{"compound": "CoSe2Te", "space_group": "P21/m", "method": "r2SCAN+rVV10", "interband part of Im ε(ω) at a photon energy of 3 eV": 12, "interband part of Im ε(ω) at a photon energy of 5 eV": 5.2}
{"compound": "In2NiSc2Sn4", "space_group": "Cmmm", "method": "r2SCAN", "N(E_F) with SOC [per eV per atom]": 0.43}
{"compound": "Ga4IrSr", "space_group": "Pmma", "method": "r2SCAN", "mean Bader basin volume V_Bader of Sr [Å³]": 18.6, "mean Bader basin volume V_Bader of Ir [Å³]": 23.3, "mean Bader basin volume V_Bader of Ga [Å³]": 18.7}
{"compound": "FeIrTi6", "space_group": "I4/mmm", "method": "r2SCAN", "absolute value of the spin moment μ_S at the Fe site (SOC included) [μ_B]": 1.77}
{"compound": "FrLiO4W", "space_group": "I-4", "method": "r2SCAN+U shifted to the HSE06 gap", "absorption threshold for vertical transitions at α = 1 μm⁻¹ [eV]": 6.64, "calculated absorption onset relative to the band gap [eV]": 0.72, "absorption threshold for vertical transitions at α = 10 μm⁻¹ [eV]": 6.85, "direct optical absorption coefficient α at λ = 589 nm [per μm]": 0.00, "ideal PCE at 0.5 μm absorber thickness (direct transitions only) [%]": 0.0}
{"compound": "DyErN4Sm2", "space_group": "P2/m", "method": "HSE06", "remark": "4f levels left out", "calculated band gap [eV]": 0.73}
{"compound": "Ag2ZnIn", "space_group": "P4/mmm", "method": "r2SCAN", "bandwidth of hyperbolic dispersion [eV]": 0.00, "mean imaginary dielectric constant ε₂ due to interband transitions at wavelengths of 800 to 2500 nm": 43}
{"compound": "Bi4Pd3", "space_group": "C2/m", "method": "r2SCAN", "stiffness matrix element C44 [GPa]": 31.4, "stiffness matrix element C55 [GPa]": 16.5, "stiffness matrix element C66 [GPa]": 23.6, "stiffness matrix element C15 [GPa]": -5.3, "stiffness matrix element C25 [GPa]": -3.8, "stiffness matrix element C35 [GPa]": 4.7}